Computed values

unsupported (110) nanosheet comprising 6 cationic layers of t-Hf0.5Zr0.5O2 (P42/nmc), indexed on a 3.6 × 3.6 × 5.2 Å cell, Hf and Zr in alternate planes, 2×1 cell, bare, held to its symmetry
functional: r2SCAN+rVV10
remark: not checked against measurements; keeps its phase only while its symmetry is held; the k-mesh can miss a band edge
VBM depth below the mean vacuum level of the two faces: 7.44 eV
E_vac − E_CBM averaged over both faces: 3.65 eV
calculated E_gap (counting any surface states): 3.8 eV